DFT results

When Ti2GeO6 in C2 is calculated with rigid-ion Morse (force field) (remark: doubtful), the incompressibility is 95 GPa.
We ran GFN1-xTB (tight binding) on HfTi4VN6 in P3m1 and found that its elastic stiffness c44 is 104.7 GPa and its Poisson's ratio νH in the Hill approximation is 0.294.
We ran PBE on a sheet of TaNbO2S2 in Cm (1 layer) and found that its electronic DOS in a window of about ±0.2 eV centered on the Fermi energy is 0.388 states/eV per atom.
When the (10-10) facet of wurtzite zinc(II) oxide (5.6 Å film) is calculated with PBEsol+D3(BJ), the surface energy is 1.50 J m⁻².